Computed values

amorphous InGaZnO4 (cooled at 3 K/ps), O atom (bonded to 2 In and 2 Zn; 3.82 Å from the defect) at interstitial H (charge +1; as a hydroxyl; nearest metals Zn at 2.3 Å, Ga at 2.4 Å, Zn at 2.4 Å, In at 2.6 Å and Zn at 2.7 Å)
functional: LAK on r2SCAN geometries
remark: such values missed their lab check; a learned potential made the glass
¹⁷O quadrupole coupling C_Q (eQV_zz/h): 2.22 MHz